TaNbN (P-3m1, No. 164), neutral vacant N site (next to 6 Ta), 24-atom supercell, elemental reference states / OFR2 (remark: doubtful: it includes the strain energy of another functional's geometry) / formation energy E_f: 2.98 eV
iridium monosilicide (P2_1/c, No. 14), (010) surface plane, 6.8 Å slab / BEEF-vdW / density of states N(E) averaged over approximately E_F ± 0.2 eV: 0.321 states/eV per atom
La2Ir2Pt2P3 (I-4m2) / DFT-PBEsol (remark: doubtful: it relaxed to a cell whose proportions differ from the given one's by over 8%) / density of states N(E) averaged over approximately E_F ± 0.4 eV: 0.351 states/eV per atom
Co3CuS8 (R-3, No. 148), Sn on the Co site, sublattice concentration 1/6 / DFT-PBEsol / density of states N(E) averaged over approximately E_F ± 0.4 eV: 0.477 states/eV per atom / spin polarization P close to the Fermi level: 21.16 % / M_tot per cell: 4.512 Bohr magnetons / largest on-site spin moment: 0.961 Bohr magnetons